Zn5MgO6 (space group No. 157) | GGA-PBEsol | cell parameter a 5.609 Å | unit cell dimension c 5.201 Å | crystal density 5.241 g/cm³ | average nearest-neighbour interatomic distance 1.970 Å | separation of the closest pair of atoms 1.966 Å